{"formula": "lanthanum-doped ZrO2 in the polar Pca2_1 phase, La on 6.25% of cation sites with compensating V_O on 1.56% of O sites", "case": "clamped to the polar phase's (111) plane at -3% biaxial strain, in its own lowest orientation, one quasi-random Zr30La2O63 cell", "xc": "r2SCAN+rVV10", "CN_eff(La)": 7.1, "mean bond length at La sites [Å]": 2.397, "CN_eff(Zr)": 6.5, "mean bond length at Zr sites [Å]": 2.122, "CN_eff(O)": 3.3, "mean bond length at O sites [Å]": 2.128}